Formula; Symmetry; Method; Result
marcasite-type NiSe2; -; r2SCAN; "shear modulus of elasticity 49 GPa; tensile modulus 122 GPa"
Ge8NaO24Sr7(221); Pm-3m, No. 221; r2SCAN; γ_surf 1.39 J m⁻²